Task: estimate the HSE06 result for LiAlS2 (I-42d, tetragonal).
Answer: BTE-calculated a-axis lattice thermal conductivity κL at T = 300 K at the HSE06 level 18.44 W/mK, BTE-calculated LTC along the b axis at 300 K using HSE06 18.44 W/mK, HSE06 lattice thermal conductivity κ_lat in the c direction at 300 K from the phonon Boltzmann equation 25.21 W/mK, phonon mean free path at 50% cumulative lattice thermal conductivity at 300 K (BTE, HSE06) 125.1 nm, orientation-averaged phonon thermal conductivity at 300 K excluding phonon-isotope scattering (BTE with the HSE06 hybrid functional) 21.02 W/mK and relative weight of the four-phonon channel in the scattering of phonons that carry heat, from HSE06-based Boltzmann transport at 300 K 11.7 %

Q: What does r2SCAN give for La2SiP (C2/m, monoclinic)?
A: The density ρ is 4.78 g/cm³, the formation energy with respect to competing phases is 112 meV per atom, the cohesive energy is 5.18 eV/atom and the N(EF) is 0.37 per eV per atom.

Task: estimate the r2SCAN result for AgAuSe (C2/m, monoclinic).
Answer: volume 23 Å³/atom

Q: What does r2SCAN+rVV10 give for ordered ErTe0.5Se0.5 (R3m, rhombohedral)?
A: The width of the photon-energy interval showing hyperbolic behaviour is 0.00 eV, the C* is 32, the color coordinate L* is 74, the CIE a* is 8, the yellowness (b*) is 31 and the integrated solar absorptance A_sol of an optically flat surface is 50 %.

Task: estimate the r2SCAN result for Ga4GeSb2Se (I-42m, tetragonal).
Answer: calculated bandgap energy 0.3 eV

Q: What does r2SCAN give for CaTi2SnO6 (Amm2, orthorhombic)?
A: The density ρ is 4.54 g/cm³ and the cohesive energy is 6.14 eV/atom.

Task: estimate the r2SCAN+U result for BaCo2(AsO4)2 (R-3, rhombohedral).
Answer: bulk modulus B 67 GPa

Q: What does r2SCAN give for the (10-10) surface of Sm6RuO12 (R-3)?
A: The surface energy per unit area is 1.1 J m⁻².

Q: What does r2SCAN+rVV10 give for Sc2GeSe4 (C2/m)?
A: The volume is 24 Å³/atom.

Task: estimate the r2SCAN result for Mg3HgO4 (Pmn21).
Answer: calculated bandgap energy 1.7 eV

Q: What does HSE06 give for Tl2Ag2SnTe4 (Fmm2, orthorhombic)?
A: The calculated direct band gap is 1.12 eV.

Q: What does r2SCAN give for Bi4As2Se3 (P-3m1)?
A: The density ρ is 7.60 g/cm³, the formation energy with respect to competing phases is 24 meV per atom, the cohesive energy is 2.72 eV/atom and the N(EF) is 0.09 per eV per atom.

Q: What does r2SCAN give for Ti6C5(1 0 -1) surface (C2/m, monoclinic)?
A: The surface energy per unit area is 2.0 J m⁻².

Q: What does r2SCAN give for ordered Hf0.375Zr0.625N (P-6m2, hexagonal)?
A: The shear modulus of elasticity is 174 GPa and the Young's modulus (Y) is 429 GPa.

Task: estimate the r2SCANh result for Sc2Ti2O7 (C2/m).
Answer: calculated direct band gap 5.31 eV, density ρ 3.46 g/cm³ and formation energy with respect to competing phases 10 meV per atom

Task: estimate the r2SCAN result for Tl2Cu2SnTe4 (Ibam).
Answer: net magnetic moment μ 0.0 μ_B/atom

Task: estimate the r2SCAN result for Ba2La2Se5 (Cmce, orthorhombic).
Answer: volume 31 Å³/atom

Task: estimate the r2SCAN, with independent particles result for Mn3As (Cmcm).
Answer: optical constant k of the film at 365 nm 2.25 and n_film(365 nm) 2.86

Q: What does HSE06 give for ordered ZnTe0.2Se0.8 (I-4m2, tetragonal)?
A: The volume is 24 Å³/atom.

Q: What does HSE06 give for LiSnCl3 (R3c, rhombohedral)?
A: The calculated direct band gap is 4.74 eV.

Task: estimate the r2SCAN+rVV10 result for Sc2SeS2 (Immm, orthorhombic).
Answer: maximum directional lattice thermal conductivity at 300 K from the Boltzmann transport equation with r2SCAN 13.60 W/mK

Task: estimate the r2SCAN+rVV10 result for RbSc5Te8 (C2/m, monoclinic).
Answer: shear modulus of elasticity 20 GPa and Young's modulus (Y) 51 GPa

Task: estimate the r2SCAN result for Sc6Fe2In (Immm, orthorhombic).
Answer: density ρ 4.36 g/cm³, formation energy with respect to competing phases 56 meV per atom, cohesive energy 4.16 eV/atom and N(EF) 0.82 per eV per atom

Q: What does r2SCAN give for MgRh2P(1 1 2) surface (Cmcm, orthorhombic)?
A: The surface energy per unit area is 1.4 J m⁻².

Q: What does full matrix elements in PBEsol, on HSE06's bands give for zinc-blende BeS (F-43m)?
A: The electron mobility calculated with full electron–phonon matrix elements is 590 cm²/Vs and the full-matrix-element hole mobility is 140 cm²/Vs.

Q: What does G0W0 from r2SCAN (with r2SCAN's spin-orbit coupling added) give for Cd3TeSe2 (Cc, monoclinic)?
A: The calculated minimum direct band gap (G0W0+SOC) is 1.48 eV and the calculated difference between the direct and fundamental band gaps (G0W0+SOC) is 0.00 eV.

Task: estimate the r2SCAN result for the (100) surface of ThAgSn2 (P4/mmm).
Answer: surface energy per unit area 0.9 J m⁻²

Task: estimate the r2SCAN+rVV10 result for ThFe2Si2 (I4/mmm, tetragonal).
Answer: bulk modulus B 117 GPa

Q: What does r2SCAN+rVV10 give for Y10Ta4O25 (Pm)?
A: The volume is 13 Å³/atom.

Task: estimate the r2SCAN result for CaLuHg6 (P-6m2, hexagonal).
Answer: volume 23 Å³/atom

Task: estimate the r2SCAN result for cubic Laves phase HfMo2.
Answer: root-mean-square Fermi speed ⟨v_F²⟩^(1/2) 6.14 10⁵ m/s, unscreened plasma frequency along a 5.13 eV, plasma frequency ωp along b 5.13 eV and ωp,c 5.13 eV

Task: estimate the r2SCAN+U result for Ni2Te3O8 (C2/c, monoclinic).
Answer: bulk modulus B 57 GPa